{"compound": "delta-GaSe", "system": "+1.5% shear strain between [1-100] and [11-20]", "method": "r²SCAN+D3(BJ)", "CBM effective mass [m_0]": 0.14, "expt.": "unstrained GaSe (phase not stated): electron mass 0.3 m_e (along c, direct-gap conduction band minimum)"}
{"compound": "LaGaN2", "space_group": "P3121, #152", "system": "-2.4% uniaxial strain along [0001]", "method": "DFT-PBEsol", "CBM effective mass [m_0]": 1.10}
{"compound": "ZrSn2S4Se2", "space_group": "Cm, #8", "system": "+1.6% uniaxial strain along [010]", "method": "HSE06+D3", "CBM effective mass [m_0]": 0.68}
{"compound": "In3GaAl6As6Sb4", "space_group": "C2, #5", "method": "DFT-PBEsol", "CBM effective mass [m_0]": 0.06}
{"compound": "β-O", "space_group": "R-3m, #166", "system": "-2% biaxial strain in the (0001) plane", "method": "HSEsol", "CBM effective mass [m_0]": 2.55}
{"compound": "Ba3OS2", "space_group": "P-3m1", "system": "P3m1 order with 17% unlike pairs", "method": "r²SCAN+D3(BJ)-ATM", "CBM effective mass [m_0]": 0.46}
{"compound": "C10H14O4Pt", "space_group": "P-1, #2", "system": "at 4 GPa", "method": "HSE06+D3(BJ)", "remark": "doubtful", "CBM effective mass [m_0]": 2.14}
{"compound": "Se2O", "space_group": "C2", "method": "DFT (LDA)", "CBM effective mass [m_0]": 0.50}
{"compound": "Cu3AgCd2Si2Se4Te4", "space_group": "C2, #5", "system": "on the lattice of Cu3AgCd2Si2S4Te4", "method": "DFT-r2SCAN", "CBM effective mass [m_0]": 0.14}
{"compound": "Al2SnO5", "space_group": "Pnnm, #58", "method": "DFT-r2SCAN", "CBM effective mass [m_0]": 0.39}
{"compound": "ordered In0.75Ga0.25Te", "system": "sheet, -1.5% uniaxial strain along a shortest lattice vector", "method": "DFT (LDA)", "remark": "doubtful", "CBM effective mass [m_0]": 0.15}
{"compound": "C4H10F4GeS2", "space_group": "P21/c, #14", "system": "at 4.5 GPa", "method": "rVV10", "remark": "doubtful: two programs disagree under rVV10", "CBM effective mass [m_0]": 3.51}
{"compound": "NaAuO2", "space_group": "Cmcm, #63", "system": "+3% uniaxial strain along [010], other dimensions held", "method": "DFT-r2SCAN", "CBM effective mass [m_0]": 0.76}
{"compound": "Mg2LaTaO6", "space_group": "R-3, #148", "system": "+1% uniaxial strain along [11-20]", "method": "DFT-HSE06", "remark": "doubtful", "CBM effective mass [m_0]": 0.98}
{"compound": "Mn2SiSe4", "space_group": "I-42m, #121", "method": "PBEsol+SOC", "CBM effective mass [m_0]": 1.14}
{"compound": "KLaS2", "space_group": "R-3m, #166", "method": "DFT-PBEsol", "CBM effective mass [m_0]": 0.67}
{"compound": "C2H6Cl5TaSe", "space_group": "Cmc21", "method": "r²SCAN+rVV10", "remark": "doubtful", "CBM effective mass [m_0]": 4.68}
{"compound": "w-AlN", "system": "+2.25% shear strain between [11-20] and [1-100]", "method": "GLLB-SC", "CBM effective mass [m_0]": 0.32}
{"compound": "high-pressure clinoenstatite (MgSiO3)", "space_group": "C2/c, #15", "system": "+3.6% shear strain between [001] and [010]", "method": "DFT-r2SCAN", "CBM effective mass [m_0]": 0.42}
{"compound": "chalcopyrite MgSiN2", "system": "-1.2% biaxial strain in the (001) plane", "method": "DFT-PBEsol", "CBM effective mass [m_0]": 0.41}
{"compound": "BaCaHgAs2", "space_group": "Cmc21, #36", "method": "DFT-r2SCAN", "CBM effective mass [m_0]": 0.13}
{"compound": "C7H4I2Se", "space_group": "P21/m, #11", "system": "on the lattice of C7H4Br2Se", "method": "PBEsol+D3(BJ)", "remark": "doubtful", "CBM effective mass [m_0]": 1.53}
{"compound": "Hg3STe2", "space_group": "P1", "method": "DFT-PBEsol", "CBM effective mass [m_0]": 0.52}
{"compound": "PbCd4S3Se2", "space_group": "R3m, #160", "method": "DFT-PBEsol", "CBM effective mass [m_0]": 0.17}
{"compound": "SiO2", "space_group": "P6322, #182", "method": "DFT-HSE06", "CBM effective mass [m_0]": 0.58, "expt.": "SiO2 (amorphous): electron mass 0.5 m_e (film, tunnelling effective mass, thermally grown thin oxide, Fowler-Nordheim tunnelling)"}
{"compound": "RbYbSe2", "space_group": "P63/mmc", "method": "mTASK", "CBM effective mass [m_0]": 0.57}
{"compound": "LaPS", "space_group": "Pnma", "system": "+3% uniaxial strain along [100]", "method": "DFT-r2SCAN", "CBM effective mass [m_0]": 0.36}
{"compound": "tetragonal perovskite SrSnO3", "system": "+1.5% biaxial strain in the (001) plane", "method": "DFT-HSE06", "CBM effective mass [m_0]": 0.28}
{"compound": "ordered Ga0.5Al0.5P", "space_group": "P3m1, #156", "system": "+1% biaxial strain in the (0001) plane", "method": "DFT (LDA)", "remark": "doubtful", "CBM effective mass [m_0]": 0.15}
{"compound": "C2Cl4N3P", "space_group": "Cmcm, #63", "system": "at 1.5 GPa", "method": "rVV10", "remark": "doubtful", "CBM effective mass [m_0]": 2.86}
{"compound": "GeHf5N8", "space_group": "F-43m, #216", "method": "DFT-PBEsol", "CBM effective mass [m_0]": 0.59}
{"compound": "C12H18Cd2Cl4N6S2", "space_group": "P-1, #2", "method": "PBEsol+D3", "remark": "doubtful", "CBM effective mass [m_0]": 2.81}